## post-reactive complex for AlH(CH$_{3}$)$_{2}$ + BBr$_{3}$ → AlH(CH$_{3}$)Br + BBr$_{2}$CH$_{3}$ (ligand exchange, gas phase), singlet spin state
ωB97X-D3(BJ) results
MBO of the extra H–B bond between the two reactants: 0.59
Hirshfeld partial charge summed over the first reactant's atoms: 0.21 e